trigonal WMoN2 (space group P3m1) (under uniaxial strain of +3.6% in the [11-20] direction) was studied in PET-OMAD-S (machine-learned potential), where its total energy per atom referenced to zero strain equals 15.86 meV per atom and its σ_uniaxial (tensile > 0) equals 14.14 GPa.